First-principles data

| Crystal | Symmetry | Method | Formation enthalpy [eV/atom] |
|---|---|---|---|
| Pd2CuAl | Fm-3m | RPA@r2SCAN | -0.7 |